Calculated properties

Q: What does r2SCAN give for RaPt intermetallic (P6_3/mmc)?
A: The E_form is -0.76 eV/atom.